formula; space group; case; theory; remark; result
FeNi3Al4; P4/mmm; -; rev-vdW-DF2; -; density of states within about 0.2 eV of the Fermi level 0.586 states/eV per atom
Cs2BaMnBr6; P-3m1; at the lattice parameters of Cs2SrMnBr6; DFT-LDA; -; computed band gap 1.7 eV
Ni2Ta4S7O5; Amm2; -; optB88-vdW; doubtful; spin polarisation near the Fermi level -15.37 %
BaLu2Se4; Fd-3m; -; r2SCAN meta-GGA; -; computed band gap 2.6 eV
BaMnGe; P4/nmm; at 2 gigapascals; PBEsol+DMFT; -; "largest lasting moment of a d shell in the paramagnet 2.564 μB; largest instantaneous moment of a d shell 3.004 μB"
LiBaSeH; P4/nmm; -; DFT-LDA; -; volume 21 Å³/atom
AuAsTe4; C2/m; uniaxial [100] strain of +1.5%, laterally clamped; HSE06 hybrid DFT; -; computed band gap 0.0 eV
Al7PAs4Sb2; R3m; at the lattice parameters of Ga7PAs4Sb2; HSE06 hybrid DFT; -; computed band gap 1.2 eV
Al4N3As; Pmm2; -; HSEsol; -; volume 12 Å³/atom
ZrFe5; F-43m; at 5 gigapascals; r2SCAN+rVV10; -; "density of states within about 0.2 eV of the Fermi level 0.372 states/eV per atom; spin polarisation near the Fermi level -33.53 %; largest spin moment on one atom 3.041 μB"
TlAgSe; P4/nmm; at the lattice parameters of KAgSe; r2SCANh; -; computed smallest direct gap 1.503 eV
LiVTe2; P6_3/mmc; -; DFT-LDA; -; lowest optical phonon at the zone centre (negative if imaginary) 38.26 cm⁻¹
Ca2V2O7; C2/m; -; DFT (PBEsol); -; mean electron mass 1.92 m_e
Lu3ScN2O3; Cm; -; r2SCAN meta-GGA; -; volume 14 Å³/atom
Ti2PtPdSi2; Pmn2_1; -; WC; -; computed band gap 0.0 eV
CsZnBiF6; P312; -; DFT (PBEsol); -; computed smallest direct gap 4.728 eV